HfCuGa (space group P6_3/mmc) (r2SCAN-relaxed structure) was studied in HSE (remark: the lattice has imaginary phonons at 295 K in one or more functionals), where its product ρλ of resistivity and mean free path (constant mean free path, along a) equals 12.5 ×10⁻¹⁶ Ω m², its product ρλ of resistivity and mean free path (constant mean free path, along c) equals 9.82 ×10⁻¹⁶ Ω m² and its product ρλ of resistivity and mean free path (constant mean free path, from the conductivity's mean over directions) equals 11.4 ×10⁻¹⁶ Ω m².
Within TASK, CrB-type NbB (remark: not checked against measurements) is found to have a product ρλ of resistivity and mean free path (constant mean free path, along a) of 19.1 ×10⁻¹⁶ Ω m², a product ρλ of resistivity and mean free path (constant mean free path, along b) of 12.9 ×10⁻¹⁶ Ω m², a product ρλ of resistivity and mean free path (constant mean free path, along c) of 12.6 ×10⁻¹⁶ Ω m² and a product ρλ of resistivity and mean free path (constant mean free path, averaged over directions) of 14.3 ×10⁻¹⁶ Ω m².
Within LAK, SrPb (space group Cmcm) (r2SCAN structure, axes c < a < b) is found to have a product ρλ of resistivity and mean free path (constant mean free path, along a) of 33.3 ×10⁻¹⁶ Ω m², a product ρλ of resistivity and mean free path (constant mean free path, along b) of 60.0 ×10⁻¹⁶ Ω m², a product ρλ of resistivity and mean free path (constant mean free path, along c) of 27.0 ×10⁻¹⁶ Ω m² and a product ρλ of resistivity and mean free path (constant mean free path, from the conductivity's mean over directions) of 35.8 ×10⁻¹⁶ Ω m².
face-centered cubic Rh (r2SCAN-relaxed structure) was studied in HSE, where its product ρλ of resistivity and mean free path (constant mean free path) equals 3.58 ×10⁻¹⁶ Ω m².
Zr2Ag (space group I4/mmm) (r2SCAN structure) was studied in HSE, where its product ρλ of resistivity and mean free path (constant mean free path, along a) equals 19.7 ×10⁻¹⁶ Ω m², its product ρλ of resistivity and mean free path (constant mean free path, along c) equals 19.9 ×10⁻¹⁶ Ω m² and its product ρλ of resistivity and mean free path (constant mean free path, from the conductivity's mean over directions) equals 19.8 ×10⁻¹⁶ Ω m².
Within r2SCAN + SOC, LaCoSi3 (space group I4mm) (r2SCAN-relaxed structure) is found to have a product ρλ of resistivity and mean free path (constant mean free path, along a) of 17.4 ×10⁻¹⁶ Ω m², a product ρλ of resistivity and mean free path (constant mean free path, along c) of 19.1 ×10⁻¹⁶ Ω m² and a product ρλ of resistivity and mean free path (constant mean free path, from the conductivity's mean over directions) of 17.9 ×10⁻¹⁶ Ω m².
W2N (space group I4_1/amd) was studied in RPBE (remark: not checked against measurements; the phonons aren't converged; the lattice has imaginary phonons at 295 K in one or more functionals), where its product ρλ of resistivity and mean free path (constant mean free path, along a) equals 7.99 ×10⁻¹⁶ Ω m², its product ρλ of resistivity and mean free path (constant mean free path, along c) equals 9.79 ×10⁻¹⁶ Ω m² and its product ρλ of resistivity and mean free path (constant mean free path, averaged over directions) equals 8.52 ×10⁻¹⁶ Ω m².
LiAu3Sn4 (space group P63mc) (r2SCAN structure) was studied in LAK, where its product ρλ of resistivity and mean free path (constant mean free path, along a) equals 16.1 ×10⁻¹⁶ Ω m², its product ρλ of resistivity and mean free path (constant mean free path, along c) equals 40.1 ×10⁻¹⁶ Ω m² and its product ρλ of resistivity and mean free path (constant mean free path, from the conductivity's mean over directions) equals 20.1 ×10⁻¹⁶ Ω m².
TiP2 (space group Pnma) (r2SCAN-relaxed structure, b < a < c) was studied in r²SCAN, where its product ρλ of resistivity and mean free path (constant mean free path, along a) equals 33.5 ×10⁻¹⁶ Ω m², its product ρλ of resistivity and mean free path (constant mean free path, along b) equals 31.6 ×10⁻¹⁶ Ω m², its product ρλ of resistivity and mean free path (constant mean free path, along c) equals 68.2 ×10⁻¹⁶ Ω m² and its product ρλ of resistivity and mean free path (constant mean free path, from the conductivity's mean over directions) equals 39.4 ×10⁻¹⁶ Ω m².
Within LAK, o-ZrRuP (r2SCAN-relaxed structure, b < a < c) is found to have a product ρλ of resistivity and mean free path (constant mean free path, along a) of 21.2 ×10⁻¹⁶ Ω m², a product ρλ of resistivity and mean free path (constant mean free path, along b) of 18.3 ×10⁻¹⁶ Ω m², a product ρλ of resistivity and mean free path (constant mean free path, along c) of 14.3 ×10⁻¹⁶ Ω m² and a product ρλ of resistivity and mean free path (constant mean free path, from the conductivity's mean over directions) of 17.5 ×10⁻¹⁶ Ω m².
Within r²SCAN, Ni2Ge (space group Pnma) (r2SCAN structure, axes b < a < c) is found to have a product ρλ of resistivity and mean free path (constant mean free path, along a) of 11.3 ×10⁻¹⁶ Ω m², a product ρλ of resistivity and mean free path (constant mean free path, along b) of 11.9 ×10⁻¹⁶ Ω m², a product ρλ of resistivity and mean free path (constant mean free path, along c) of 13.5 ×10⁻¹⁶ Ω m² and a product ρλ of resistivity and mean free path (constant mean free path, from the conductivity's mean over directions) of 12.2 ×10⁻¹⁶ Ω m².
ZrAs (space group Fm-3m) (r2SCAN-relaxed structure) was studied in LAK (remark: the lattice has imaginary phonons at 295 K in one or more functionals), where its product ρλ of resistivity and mean free path (constant mean free path) equals 10.3 ×10⁻¹⁶ Ω m².
B2 LuMg (space group Pm-3m) (r2SCAN structure) was studied in r2SCAN + SOC, where its product ρλ of resistivity and mean free path (constant mean free path) equals 11.3 ×10⁻¹⁶ Ω m².
Within r²SCAN, Zr5AgSb3 (space group P63/mcm) (r2SCAN structure) is found to have a product ρλ of resistivity and mean free path (constant mean free path, along a) of 40.0 ×10⁻¹⁶ Ω m², a product ρλ of resistivity and mean free path (constant mean free path, along c) of 15.1 ×10⁻¹⁶ Ω m² and a product ρλ of resistivity and mean free path (constant mean free path, from the conductivity's mean over directions) of 25.8 ×10⁻¹⁶ Ω m².
Within GGA-PBEsol, Mg5In2 (space group Ibam) (r2SCAN structure, axes c < a < b) is found to have a product ρλ of resistivity and mean free path (constant mean free path, along a) of 15.0 ×10⁻¹⁶ Ω m², a product ρλ of resistivity and mean free path (constant mean free path, along b) of 13.3 ×10⁻¹⁶ Ω m², a product ρλ of resistivity and mean free path (constant mean free path, along c) of 16.1 ×10⁻¹⁶ Ω m² and a product ρλ of resistivity and mean free path (constant mean free path, from the conductivity's mean over directions) of 14.7 ×10⁻¹⁶ Ω m².
Within TASK, Heusler ScNi2Ga (remark: not checked against measurements) is found to have a product ρλ of resistivity and mean free path (constant mean free path) of 8.73 ×10⁻¹⁶ Ω m².